shorted metal-ferroelectric-metal structure of Pca2_1 ZrO2(001) with V-terminated VN(111) as top and bottom electrodes, 8-cation-layer film, NaCl-type VN coherently strained to it, single domain, atomically abrupt interfaces, cubic fluorite as the polarization reference | RPBE on r2SCAN+rVV10 geometries (remark: not checked against measurements; the electrode is strained by up to 5.0%) | normal component of the electric field within the film (negative if directed against the polarisation): 1.2 MV/cm
aqueous scission of the silicon–oxygen bond in Si(OH)F2-OSiH3 (a molecular model for SiO2) by HF in the presence of H3O⁺, with 3 extra water molecules treated explicitly, 1 mol L⁻¹ preassembled etchant, via an associative pathway | PBE0-D3(BJ)/SMD//B3LYP-D4 (remark: this method missed its lab check) | Gibbs free energy of the product complex relative to the separated reactants at 25 °C: 30.3 kJ/mol
aqueous cleavage of the Si-B bond of SiH2(OH)-BH3⁻ (a cluster model of boron-doped silicon) by HF2⁻, extra explicit H2O: 3, etchant: 1 mol/L, pathway: direct, no adduct | LC-ωPBE-D3(BJ)/SMD//B3LYP-D4 (remark: this method missed its lab check; continuum solvation is poor at so high a charge) | relative Gibbs energy of the pre-reactive complex (25 °C, separated reactants as zero): 28.7 kJ/mol | free energy of TS1 (H transfer) relative to isolated reactants at 25 °C: 113.7 kJ/mol | G(intermediate) − G(separated reactants) with the bond still intact at 25 °C: 56.1 kJ/mol | Gibbs energy of the second transition state relative to the separated reactants (Si-F forms and Si-B breaks, 25 °C): 62.5 kJ/mol | Gibbs free energy of the product complex relative to the separated reactants at 25 °C: -77.7 kJ/mol
InGaZnO4 (P2/m), vanadium substitutional on Ga, Ga and Zn ordered in rows, charge +1, spin 1/2, about Cs symmetry, nucleus: Ga with 4 O at 1.85 to 1.87 Å, 3.23 Å from the atom with the most spin | r2SCAN on HSE06 geometries (remark: the isotropic part lacks core polarization; in a test radical the isotropic part was over 25% off the all-electron value) | Fermi contact term for ⁶⁹Ga: 2.73 MHz | b(⁶⁹Ga) (axial hf term, A∥ = a + 2b): 0.47 MHz